Simulation summary

| Formula | Space group | Case | Functional | Remark | Result |
|---|---|---|---|---|---|
| zinc-blende Ge0.5Si0.5 | - | Sc-for-Ge substitution (Sc_{Ge}) | DD-RSH-CAM | this method missed its lab check | highest stable charge 0.00 e; lowest stable charge -1 e |
| the reaction C2H4* → CH2CH* + H* on Si-terminated C49-TiSi2(021) (axes a < c < b) | - | - | optB88-vdW//rev-vdW-DF2 | not checked against measurements | reaction energy (each species adsorbed separately) -0.07 eV |
| gas-phase reaction RhCp(C2H4)2 + H2 → RhH(C2H4)2 + CpH | - | - | transition-state theory on PBE0-D3(BJ) | not checked against measurements; the saddle lies below the separated products; oxidative addition wasn't searched | log10 of the rate per molecule in s⁻¹ under 100 Pa of the co-reactant (200 °C) -13.2; log10 of the rate per molecule in s⁻¹ under 100 Pa of the co-reactant (300 °C) -10.2; log10 of the rate per molecule in s⁻¹ under 100 Pa of the co-reactant (400 °C) -8.2 |
| α-AlF3 | R-3c | interstitial Cl | r2SCAN meta-GGA | the guest may have taken a host atom's site | distance from the Cl atom to its nearest neighbour, F (charge +3) 1.64 Å; distance from the Cl atom to its nearest neighbour, Al (charge -1) 2.16 Å |